{"compound": "porous organosilicate glass (SiCOH) with two methyl groups to three Si (modelled as Si27C18O45H54)", "system": "reaction Si-CH3 + HBr → Si-Br + CH4 of one molecule with one Si-CH3 bond, at one 1.84 Å bond picked as typical, with the attacked Si bonded to 3 O and 1 C, and the leaving C to 3 H and 1 Si at angles of 110°, 111° and 112° to the bond, with the molecule beside it, before it reacts", "method": "r2SCAN+rVV10", "remark": "the glass is a bond-switching model", "separation between the Si under attack and the departing C [Å]": 1.84, "Si–Br distance (attacked atom to the molecule's Br) [Å]": 5.27, "r(Br_mol···H_transferred) [Å]": 1.45, "leaving C–transferred H separation [Å]": 3.99}
{"compound": "a-SiC:H with 42 at.% H (modeled as Si40C44H60)", "system": "reaction Si-C + H2S → Si-SH + H-C of one molecule with one Si-C bond, at one 1.89 Å bond picked for a low product, with the attacked Si bonded to 4 C, and the leaving C to 1 H and 3 Si at angles of 84°, 113° and 116° to the bond, at the transition state", "method": "r2SCAN+rVV10", "remark": "the glass is a bond-switching model; the highest of 2 saddles", "separation between the Si under attack and the departing C [Å]": 2.51, "Si–S distance (attacked atom to the molecule's S) [Å]": 2.31, "r(S_mol···H_transferred) [Å]": 1.36, "leaving C–transferred H separation [Å]": 2.72}